First-principles data

compound, symmetry, method, remark, ΔE_f [eV atom⁻¹]
In4Al4NAs7, R3m, PET-OMat-S (machine-learned potential), -, -0.28
intermetallic Sr2PdPtSn6, Amm2, optB88-vdW, doubtful: it includes the strain energy of another functional's geometry, -0.49